DFT results

## CaMg9O10 in Pmmm
r2SCAN meta-GGA results
magnetic moment: 0.00 μ_B/atom

## orthorhombic AuCsHg in Imm2, #44
r2SCAN meta-GGA results
volume per atom: 32.4 Å3/atom